Compound & Symmetry & System & Functional & Remark & Result \\
\hline
Nb3CrAl2C2 & P3m1 & Zn substituting for Al (15-fold site), 1 in 8 & hybrid DFT (HSE06) & - & electronic DOS in a window of about ±0.4 eV centered on the Fermi energy 0.305 states/eV per atom \\
intermetallic Ca$_2$MgCoRh & C2/c & - & optB88-vdW & - & electronic DOS in a window of about ±0.4 eV centered on the Fermi energy 0.742 states/eV per atom; electron spin polarization in an energy window around E$_F$ -36.18 %; maximum site-projected spin moment 1.046 μ_B \\
rock-salt TaC & Fm-3m & - & MS-B86bl & - & electronic DOS in a window of about ±0.4 eV centered on the Fermi energy 0.304 states/eV per atom \\
Cu & C2/m & substitutional Pt impurity (site 1 of 2), 1 of 27 replaced & DFT-PBEsol & - & electronic DOS in a window of about ±0.4 eV centered on the Fermi energy 0.287 states/eV per atom \\
Au1 Mg1 N1 Ni2 & P4/mmm & - & r2SCAN+rVV10 & - & electronic DOS in a window of about ±0.4 eV centered on the Fermi energy 0.605 states/eV per atom \\
Ca$_3$Pd$_9$B$_2$Ge & P$\bar{3}$ & substitutional Sc impurity at the Ca site (12-fold site), 1 of 9 replaced & SOGGA & - & electronic DOS in a window of about ±0.4 eV centered on the Fermi energy 0.339 states/eV per atom \\
intermetallic Ni$_4$Cu$_5$ & I4/mmm & substitutional Mn impurity at the Ni site, 1 of 12 replaced & DFT-PBEsol & - & electronic DOS in a window of about ±0.4 eV centered on the Fermi energy 0.969 states/eV per atom; electron spin polarization in an energy window around E$_F$ -11.13 %; total magnetic moment per cell 5.364 μ_B; maximum site-projected spin moment 3.242 μ_B \\
intermetallic YZnGa$_2$ & P4/mmm & neutral vacant Y site, supercell size: 32 atoms & DFT (r2SCAN) & - & electronic DOS in a window of about ±0.4 eV centered on the Fermi energy 0.361 states/eV per atom \\
intermetallic NbNi$_5$ & F$\bar{4}$3m & substitutional vanadium impurity at the Nb site, 1 of 4 replaced & DFT-PBEsol & - & electronic DOS in a window of about ±0.4 eV centered on the Fermi energy 1.008 states/eV per atom \\
SmC3O6H3 & R3m & - & hybrid DFT (HSE06) & - & electronic DOS in a window of about ±0.4 eV centered on the Fermi energy 0.204 states/eV per atom; electron spin polarization in an energy window around E$_F$ 100 %; maximum site-projected spin moment 4.977 μ_B \\
strontium palladium tin arsenide (Sr$_2$Pd$_4$Sn$_3$As) & P$\bar{4}$m2 & - & hybrid DFT (HSE06) & - & electronic DOS in a window of about ±0.4 eV centered on the Fermi energy 0.417 states/eV per atom \\
Y2O2Cl5 & Cmmm & - & rMS-RPBEl & - & electronic DOS in a window of about ±0.4 eV centered on the Fermi energy 1.548 states/eV per atom \\
BaAu3Ge & C2/m & - & DFT-PBEsol & - & electronic DOS in a window of about ±0.4 eV centered on the Fermi energy 0.383 states/eV per atom \\
ReMo$_{2}$NbS$_{8}$ & Pmm2 & neutral molybdenum vacancy defect (site 1 of 2), 24-site supercell & DFT (r2SCAN) & - & electronic DOS in a window of about ±0.4 eV centered on the Fermi energy 0.571 states/eV per atom \\
scandium nitride (Sc$_6$N$_5$) & C2/m & - & DFT-PBEsol & - & electronic DOS in a window of about ±0.4 eV centered on the Fermi energy 0.244 states/eV per atom; G$_{VRH}$ 135.8 GPa; isotropic Young's modulus in the Voigt–Reuss–Hill (VRH) scheme 323.6 GPa; ν$_{VRH}$ 0.192; longitudinal wave speed c$_L$ in a polycrystal 9.234 km s⁻¹; polycrystalline shear wave velocity 5.702 km s⁻¹ \\
intermetallic MgLa$_{12}$Al$_3$ & P4/mmm & neutral Mg-on-La antisite (site 1 of 5), supercell size: 32 atoms & hybrid DFT (HSE06) & - & electronic DOS in a window of about ±0.4 eV centered on the Fermi energy 0.956 states/eV per atom \\
nickel platinum silicide (NiPtSi$_4$) & P4/mmm & - & hybrid DFT (HSE06) & - & electronic DOS in a window of about ±0.4 eV centered on the Fermi energy 0.206 states/eV per atom \\
HfZr3N4 & P-6m2 & - & vdW-DF-cx & - & electronic DOS in a window of about ±0.4 eV centered on the Fermi energy 0.271 states/eV per atom \\
Pd$_8$As$_2$P & P$\bar{1}$ & neutral vacant As site, supercell size: 33 atoms & DFT-PBEsol & - & electronic DOS in a window of about ±0.4 eV centered on the Fermi energy 0.430 states/eV per atom \\
strontium platinum gallium silicide (Sr$_2$Pt$_3$GaSi$_4$) & C222 & - & DFT-PBEsol & - & electronic DOS in a window of about ±0.4 eV centered on the Fermi energy 0.371 states/eV per atom \\
Pt$_9$Ge$_5$As & Pm & near pair & DFT (r2SCAN) & - & electronic DOS in a window of about ±0.4 eV centered on the Fermi energy 0.370 states/eV per atom \\
scandium nickel germanide (Sc$_3$Ni$_4$Ge$_4$) & Immm & substitutional As impurity at the Ge site (9-fold site), 1 of 12 replaced & DFT-PBEsol & - & electronic DOS in a window of about ±0.4 eV centered on the Fermi energy 0.535 states/eV per atom \\
intermetallic Zr$_3$RuRh$_2$ & P$\bar{3}$m1 & substitutional Hf impurity at the Zr site (next to 5 Rh and 3 Ru), 1 of 18 replaced & MS-PBEl & - & electronic DOS in a window of about ±0.4 eV centered on the Fermi energy 0.869 states/eV per atom \\
LaYMg2Cd4 & P4/mmm & - & hybrid DFT (HSE06) & - & electronic DOS in a window of about ±0.4 eV centered on the Fermi energy 0.334 states/eV per atom; G$_{VRH}$ 28.58 GPa; isotropic Young's modulus in the Voigt–Reuss–Hill (VRH) scheme 72.63 GPa; elastic stiffness c11 98.71 GPa; elastic stiffness c12 20.86 GPa; elastic stiffness c13 39.75 GPa \\
intermetallic Sc$_2$Mn$_3$Fe & P6$_3$/mmc & substitutional Ta impurity at the Sc site, 1 of 12 replaced & DFT-PBEsol & - & electronic DOS in a window of about ±0.4 eV centered on the Fermi energy 1.127 states/eV per atom; electron spin polarization in an energy window around E$_F$ 3.14 %; total magnetic moment per cell 8.348 μ_B; maximum site-projected spin moment 0.949 μ_B \\
intermetallic PtAu$_2$ & I4/mmm & neutral Au self-interstitial, supercell size: 27 atoms & r2SCAN-L & doubtful & electronic DOS in a window of about ±0.4 eV centered on the Fermi energy 0.549 states/eV per atom \\
intermetallic Ca$_4$Au$_5$In & P4/mmm & - & vdW-DF & - & electronic DOS in a window of about ±0.4 eV centered on the Fermi energy 0.544 states/eV per atom \\
epsilon-TaN & P$\bar{6}$2m & substitutional Ir impurity at the Ta site (6-fold site), 1 of 18 replaced & hybrid DFT (HSE06) & - & electronic DOS in a window of about ±0.4 eV centered on the Fermi energy 0.104 states/eV per atom \\
NiAs-type SnCu & - & substitutional Al impurity at the Sn site, 1 of 16 replaced & DFT-PBEsol & - & electronic DOS in a window of about ±0.4 eV centered on the Fermi energy 0.291 states/eV per atom \\
intermetallic NbAuAl & P$\bar{6}$m2 & substitutional Zn impurity at the Al site, 1 of 12 replaced & hybrid DFT (HSE06) & - & electronic DOS in a window of about ±0.4 eV centered on the Fermi energy 0.424 states/eV per atom \\
Zr5Ti3N4 & Pmm2 & neutral N vacancy (site 3 of 4), 36-atom cell & DFT (r2SCAN) & - & electronic DOS in a window of about ±0.4 eV centered on the Fermi energy 0.571 states/eV per atom \\
titanium vanadium indium carbide (TiVInC) & P$\bar{3}$m1 & neutral vacant C site (next to 6 V), supercell size: 32 atoms & DFT-PBEsol & - & electronic DOS in a window of about ±0.4 eV centered on the Fermi energy 0.552 states/eV per atom \\